Calculations on a beryllium divacancy (VBe–VBe) in wurtzite beryllia with HSE06 (remark: v_Be–v_Be(+2) can rearrange into a lower defect; v_Be–v_Be can rearrange into a lower defect; shallow levels aren't counted) yield a highest stable q of 2 e.